First-principles data

compound  symmetry  system  theory  remark  result
Pb$_{2}$SSe(110) surface  #123  12.0-Å-thick slab  HSEsol  -  valence band maximum below the vacuum level 4.77 eV
Si$_{2}$CGe(11-20) surface  #160  6.8-Å-thick slab  DFT-r2SCAN  doubtful: it includes the strain energy of another functional's geometry  specific surface energy 0.74 J/m^2
TaNbN$_{2}$  #187  neutral hydrogen interstitial, supercell of 36 atoms  DFT-PBEsol  -  DOS near E$_{F}$ (about ±0.4 eV) 0.153 states/eV per atom
zinc blende AlP(110) surface  -  11.6-Å-thick slab  DFT-r2SCAN  doubtful: it includes the strain energy of another functional's geometry  specific surface energy 1.04 J/m^2
CoNi$_{3}$Si$_{8}$  #65  neutral silicon vacancy (next to 2 Co, 2 Ni and 6 Si), 24-atom supercell, referenced to the pure elements  DFT-r2SCAN  doubtful: it includes the strain energy of another functional's geometry  energy of formation 1.78 eV
rhombohedral WS$_{2}$  -  2D sheet, 1-layer-thick film  optB88-vdW  -  cleavage energy 0.45 J/m^2
Bi3SbTe6  Pm  sheet, 1 layer  DFT (LDA)  -  valence band maximum below the vacuum level 4.64 eV
CuYOS  R3m  (11-20) surface, 5.7 Å film  WC  -  valence band maximum below the vacuum level 3.86 eV